r²SCAN+rVV10 predicts that O2 Ta1 in P2_1/c, #14 has a ΔEf of -2.90 eV atom⁻¹.
r²SCAN+rVV10 predicts that CuGa2RhS5 in Cmcm has a ΔEf of -0.54 eV atom⁻¹.
G0W0 from r²SCAN (with r²SCAN's spin-orbit coupling added) gives Bi2 O3 in Pnma, #62 a calculated spin-orbit-corrected G0W0 minimum direct gap of 4.05 eV and a calculated minimum direct gap minus fundamental gap from G0W0 with spin-orbit coupling of 0.06 eV.
r2SCAN gives Co1 N4 V1 W1 in P3m1, #156 a ΔEf of -0.53 eV atom⁻¹.
HSE06 predicts that FeScGaIrO6 in P31m has a calculated smallest direct band-gap energy Eg,dir of 1.81 eV.
r2SCAN gives Ir1 Mn1 Ni1 Sn1 V4 in Pmmm, #47 a net spin moment of 0.25 μ_B/atom.
r2SCAN gives a (201) slab of Ge1 Sn1 in P2_1/m, #11 (remark: perhaps lowered by a distortion) a surface formation energy of 0.76 J/m^2.
r²SCAN+U gives Ni1 O3 Sr1 Zn1 in Pmc2_1, #26 a ΔEf of -1.95 eV atom⁻¹.
r2SCAN predicts that Ba1 Cr2 Te4 in C2/m, #12 (remark: the magnetic order is undecided) has a net spin moment of 0.86 μ_B/atom.
r²SCAN+U predicts that Ac2 O7 W2 in I4_1/a, #88 has a bulk modulus of 178 GPa.
r2SCAN predicts that TaMoO in P4/mmm has a net spin moment of 0.00 μ_B/atom.
r2SCAN gives Ag1 Cr1 Zr2 in P4/nmm, #129 a ρ of 7.42 g/cm³, a ΔE vs. competing phases of 41 meV/atom, an E_coh of 4.47 eV atom⁻¹ and a Fermi-level density of states of 0.66 per eV per atom.